m-ZrO2, Co_Zr defect, spin-polarized, total moment 4 μB at charge state +1 and 5 μB at charge state 0 / hybrid DFT (HSE06) (remark: the same atoms are lower as another defect; the spin is unsure; from an extrapolated curve; such values missed their lab check) / Franck–Condon relaxation energy in charge state +1 after a vertical transition from charge state 0: 0.89 eV / Huang–Rhys factor S for relaxation in charge state +1 from the geometry of charge state 0: 19